DFT results

1. In8S3Se3Te2, nanosheet: DFT-PBEsol (remark: doubtful) E_vac − E_VBM 5.4 eV
2. CMn2ScSi2Y (Cm, No. 8): DFT-HSE06 theoretical electronic band gap 0.0 eV
3. Pt5Rh3 (C2, No. 5), neutral Pt vacancy (VPt) (next to 8 Pt and 4 Rh), calculated in a cell of 32 atoms: DFT-r2SCAN density of states within about 0.4 eV of the Fermi energy 1.498 states/eV per atom
4. S3SeTaW (Pm, No. 6): HSE12+SOC density of states within about 0.2 eV of the Fermi energy 0.235 states/eV per atom
5. AuHfIn (P-6m2, No. 187), (11-20) surface plane, 9.3 Å thick: DFT-PBEsol (remark: doubtful) density of states within about 0.2 eV of the Fermi energy 0.729 states/eV per atom
6. Co7Ga3 (C2/m), (010) surface, 4.0 Å film: DFT-r2SCAN density of states within about 0.2 eV of the Fermi energy 0.688 states/eV per atom, spin polarization around the Fermi energy -36.38 %, largest local magnetic moment (spin contribution) 2.134 Bohr magnetons
7. Y3ScO (Pm-3m), neutral Sc vacancy, 35-atom cell, from the pure elements: SevenNet-0 (machine-learned potential) energy of formation 0.4 eV
8. ordered BaSe0.5Te0.5 (R-3m, No. 166), (11-20) surface plane, 4.8 Å thick: DFT-PBEsol E_vac − E_VBM 4.3 eV
9. Ba2O3Zn (C2/c, No. 15), substitutional Ge impurity at the O site (GeO) (site 1 of 4), substitution level 1/12: DFT-HSE06 avg. dopant–NN distance (2 neighbors) 2.182 Å, volume change per atom 10.65 %
10. SnTe2 (C2/m), Bi substituting for Te, 1 in 16: DFT-HSE06 (remark: doubtful: it includes the strain energy of another functional's geometry) energy of substitution 0.2 eV
11. Cd3HgS2Te2 (Amm2), In substituting for Cd (site 1 of 2), 1 in 12: DFT-r2SCAN a 4.435 Å, b-axis lattice constant 8.864 Å, c 12.40 Å, avg. dopant–NN distance (4 neighbors) 2.696 Å, volume change per atom 0.989 %
12. Ag7AuAl2Sb (Cm): DFT-HSE06 density of states within about 0.4 eV of the Fermi energy 0.248 states/eV per atom